DFT results

HISS + one-dimensional multiphonon theory with HSE06 coupling gives a P dopant on a N site (P(N)) in beta-Si3N4 (N site, CN = 3 (Si), d_avg = 1.73 Å, M = 1 μB (q = +1), 0 μB (q = 0), metastable at q = 0) (remark: one charge is never the lowest (negative U); such values missed their lab check badly, and real capture can be far faster) a hole capture cross-section σp at 300 K via direct multiphonon emission, defect charge q = 0 before capture of 1.5e-20 cm². HISS + one-dimensional multiphonon theory with HSE06 coupling predicts that interstitial Ag (Ag(i)) in monoclinic HfO2 [P2_1/c, monoclinic] (total magnetic moment 0 μB for q = +3 and 1 μB for q = +2) (remark: the host also self-traps holes; the repulsion is overstated; such values missed their lab check badly, and real capture can be far faster) has a hole capture cross-section σp at 300 K via direct multiphonon emission, defect charge q = +2 before capture of 9.8e-20 cm². r2SCAN + one-dimensional multiphonon theory with HSE06 coupling predicts that interstitial Ru in wurtzite GaN [P63mc] (net spin 0 μB at charge +2 and 1 μB at charge +1) (remark: one charge is never the lowest (negative U); from an extrapolated curve; other routes probably dominate; such values missed their lab check badly, and real capture can be far faster) has a direct MPE electron capture cross section at 300 K (initial charge +2) of 1.6e-15 cm². HISS + one-dimensional multiphonon theory with HSE06 coupling predicts that the Mg-vacancy pair (Mg(Si)–V(C)) in 4H-SiC [P6_3mc, hexagonal] (at the h site of C and the k site of Si, spin moment 0 μB in charge state 0 and 1 μB in charge state -1) (remark: from an extrapolated curve; such values missed their lab check badly, and real capture can be far faster) has a direct MPE electron capture cross section at 300 K (initial charge 0) of 4.3e-16 cm². r2SCAN + one-dimensional multiphonon theory with HSE06 coupling predicts that the Au-In pair (Au(Si)–In(Si)) in diamond cubic Si [Fd-3m, cubic] (total magnetic moment 1 μB for q = -1 and 0 μB for q = -2) (remark: one charge would lose its carrier to a band; from an extrapolated curve; such values missed their lab check badly, and real capture can be far faster) has a direct MPE electron capture cross section at 300 K (initial charge -1) of 5.7e-20 cm². r2SCAN + one-dimensional multiphonon theory with HSE06 coupling gives the N-vacancy pair (N(O)–V(O)) in ZnGaInO4 [P2/m, monoclinic] (ordered-cation model, O site with local environment Ga×2, Zn×2, mean 1.99 Å, and O site with local environment Ga×2, Zn×2, mean 2.03 Å, N↑ − N↓ equivalent to 1 μB at q = 0 and 0 μB at q = -1) (remark: one charge is never the lowest (negative U); one charge would lose its carrier to a band; such values missed their lab check badly, and real capture can be far faster) a direct MPE electron capture cross section at 300 K (initial charge 0) of 9.8e-18 cm².